Task: estimate the r2SCAN+rVV10//rev-vdW-DF2 result for CH3OH* → CH3O* + H* on Mo(321) precovered with 7.2 Cl/nm² (1.11 nm² surface supercell) (remark: the same calculation in rev-vdW-DF2 missed its lab check on clean surfaces' barriers; any barrier to entering the layer is left out).
Answer: TS energy vs. gas-phase reactant -0.81 eV

Task: estimate the RPBE//rev-vdW-DF2 result for the reaction Ru(EtCp)(dmpd)* → Ru(dmpd)* + (EtCp)* on Ru(10-11) (dmpd: 2,4-dimethylpentadienyl) (remark: a lower path, on which other bonds change too, may exist; DFT didn't follow the whole path).
Answer: TS energy vs. gas-phase reactant 1.70 eV